{"compound": "SrIn4Ga3", "space_group": "P4/mmm", "system": "neutral missing Sr atom, 32-atom cell", "method": "BEEF-vdW", "density of states within about 0.4 eV of the Fermi level [states/eV per atom]": 0.349}
{"compound": "CaRh6Ge3Sb", "space_group": "P-6m2", "system": "neutral B interstitial, 33-atom cell", "method": "mBEEF", "density of states within about 0.4 eV of the Fermi level [states/eV per atom]": 0.374}
{"compound": "T′-La4Ni3O8", "method": "BLYP", "density of states within about 0.4 eV of the Fermi level [states/eV per atom]": 0.351}
{"compound": "Ir18FeSn17", "space_group": "R3m", "method": "r2SCAN", "density of states within about 0.4 eV of the Fermi level [states/eV per atom]": 0.417, "spin polarisation near the Fermi level [%]": -5.09, "largest spin moment on one atom [μB]": 3.488}
{"compound": "LaYAgAl", "space_group": "P4mm", "system": "In on the Al site, 1 in 8", "method": "r2SCAN", "density of states within about 0.4 eV of the Fermi level [states/eV per atom]": 0.670}
{"compound": "ScPdGa4", "space_group": "P21/m", "system": "neutral Pd vacancy, 24-atom cell", "method": "N12", "density of states within about 0.4 eV of the Fermi level [states/eV per atom]": 0.361}
{"compound": "Ca3WN3", "space_group": "P63/m", "method": "PBEsol", "density of states within about 0.4 eV of the Fermi level [states/eV per atom]": 0.510}
{"compound": "Au3Al2", "space_group": "R-3m", "system": "neutral Al-on-Au antisite (12-fold site), 35-atom cell", "method": "r2SCAN+SOC", "density of states within about 0.4 eV of the Fermi level [states/eV per atom]": 0.325}
{"compound": "TaNb2WP4", "space_group": "Pmm2", "method": "PBEsol", "density of states within about 0.4 eV of the Fermi level [states/eV per atom]": 0.325}
{"compound": "Fe3Al", "space_group": "Fm-3m", "method": "r2SCAN", "density of states within about 0.4 eV of the Fermi level [states/eV per atom]": 0.754, "spin polarisation near the Fermi level [%]": -54.03, "largest spin moment on one atom [μB]": 2.502, "experiment": "ordered moment 1.46 μB (for Fe, Fe II site, average)"}
{"compound": "Pt2Si3", "space_group": "P6_3/mmc", "system": "Fe on the Si site (6-fold site), 16.7% Fe", "method": "rMS-RPBEl", "density of states within about 0.4 eV of the Fermi level [states/eV per atom]": 0.370, "spin polarisation near the Fermi level [%]": -0.91, "net spin moment of the cell [μB]": 3.064, "largest spin moment on one atom [μB]": 3.128}
{"compound": "Co5NiCu4", "space_group": "P3m1", "method": "v2-sregTM", "density of states within about 0.4 eV of the Fermi level [states/eV per atom]": 0.777, "spin polarisation near the Fermi level [%]": -58.46, "largest spin moment on one atom [μB]": 1.724}
{"compound": "Ag3Al5", "space_group": "P4mm", "method": "PBEsol", "density of states within about 0.4 eV of the Fermi level [states/eV per atom]": 0.314}
{"compound": "TaWN", "space_group": "P4/nmm", "system": "Sb substituting for Ta, 1 in 8", "method": "M11-L", "density of states within about 0.4 eV of the Fermi level [states/eV per atom]": 0.257}
{"compound": "BaMg2Ag4Zn", "space_group": "R-3m", "system": "Li on the Ag site (13-fold site), 1 in 16", "method": "r2SCAN+SOC", "density of states within about 0.4 eV of the Fermi level [states/eV per atom]": 0.422}
{"compound": "CoNi4Si10", "space_group": "C2/m", "system": "neutral missing Ni atom (site 2 of 2), 45-atom cell", "method": "PBEsol", "density of states within about 0.4 eV of the Fermi level [states/eV per atom]": 0.264}
{"compound": "HfTiSi", "space_group": "P31m", "system": "neutral missing Hf atom, 27-atom cell", "method": "HSE06", "density of states within about 0.4 eV of the Fermi level [states/eV per atom]": 0.523}
{"compound": "Zr4NiAg", "space_group": "P4/mcc", "method": "PBEsol", "density of states within about 0.4 eV of the Fermi level [states/eV per atom]": 1.244}
{"compound": "Cu3Au-type MnPt3", "system": "Li on the Pt site, 1 in 24", "method": "r2SCAN", "density of states within about 0.4 eV of the Fermi level [states/eV per atom]": 0.642, "spin polarisation near the Fermi level [%]": 14.11, "net spin moment of the cell [μB]": 35.13, "largest spin moment on one atom [μB]": 3.990}
{"compound": "SnGePb6", "space_group": "P-42m", "method": "r2SCAN", "density of states within about 0.4 eV of the Fermi level [states/eV per atom]": 0.254}
{"compound": "Sc2HfZn6", "space_group": "P6/mmm", "system": "neutral missing Zn atom, 27-atom cell", "method": "HISS", "density of states within about 0.4 eV of the Fermi level [states/eV per atom]": 0.490}
{"compound": "LaRuIn5", "space_group": "P4/mmm", "system": "neutral In vacancy (12-fold site), 28-atom cell", "method": "r2SCAN+SOC", "density of states within about 0.4 eV of the Fermi level [states/eV per atom]": 0.548}
{"compound": "AgCu8Se6", "space_group": "R-3", "system": "S on the Se site, 1 in 12", "method": "vdW-DF2", "density of states within about 0.4 eV of the Fermi level [states/eV per atom]": 0.546}
{"compound": "Sc6As3SeS2", "space_group": "C2/m", "system": "neutral Sc vacancy (next to 3 As, 2 S and 1 Se), 36-atom cell", "method": "r2SCAN", "density of states within about 0.4 eV of the Fermi level [states/eV per atom]": 0.316}
{"compound": "Ti4InBiN2", "space_group": "P-6m2", "system": "neutral missing N atom, 32-atom cell", "method": "PBEsol", "density of states within about 0.4 eV of the Fermi level [states/eV per atom]": 0.701}
{"compound": "La2AuZn4Al3", "space_group": "P-4m2", "system": "neutral La antisite on the Al site (4-fold site), 30-atom cell", "method": "HSE06", "density of states within about 0.4 eV of the Fermi level [states/eV per atom]": 0.336}
{"compound": "beta-GaTe", "system": "Cl on the Ga site, 1 in 16", "method": "rVV10", "density of states within about 0.4 eV of the Fermi level [states/eV per atom]": 0.202}
{"compound": "Be3Nb", "space_group": "R-3m", "system": "neutral missing Be atom (site 3 of 3), 48-atom cell", "method": "r2SCAN", "density of states within about 0.4 eV of the Fermi level [states/eV per atom]": 0.336}
{"compound": "Ni3Si", "space_group": "I4/mmm", "system": "neutral missing Ni atom (site 3 of 3), 32-atom cell", "method": "rMS-RPBEl", "density of states within about 0.4 eV of the Fermi level [states/eV per atom]": 0.882}
{"compound": "Sr3Al2SnO9", "space_group": "P-3m1", "system": "neutral Sr vacancy (site 2 of 2), 45-atom cell", "method": "HSE06", "density of states within about 0.4 eV of the Fermi level [states/eV per atom]": 0.483}
{"compound": "Pd3In", "space_group": "Pm-3m", "system": "Co on the In site, 1 in 8", "method": "PBEsol", "remark": "doubtful: a missing or small moment may come from starting with too little spin, or none", "density of states within about 0.4 eV of the Fermi level [states/eV per atom]": 0.914}
{"compound": "TaWC", "space_group": "P-3m1", "method": "WC", "density of states within about 0.4 eV of the Fermi level [states/eV per atom]": 0.350}